Simulation summary

crystal; system; functional; remark; intensity-weighted mean harmonic frequency [cm-1]
(101) surface of α-cristobalite SiO₂ with 4.9 Q³ silanols/nm²; "band of the antisymmetric Si-O stretch of O bonded to C and Si (mixed with the skeletal bend at Si bonded to C and three O; 2 modes per cell) at the reacting site after the step O-H* + Si(nPr)(OMe)3 → O-Si(nPr)(OMe)2* + MeOH, simulation cell of 1.6 nm²"; DFT-PBEsol; "such values missed their lab check in r2SCAN+rVV10; the product may have lower forms"; 787